When Si at the Σ9 (114)[1-10] symmetric tilt grain boundary in bcc W (one solute atom per 0.85 nm²) is calculated with PBEsol (remark: the same calculation in r2SCAN missed its lab check), the impurity segregation energy from substitutional solution in bulk tungsten, energetically most favourable site (negative if bound) is -1.56 eV.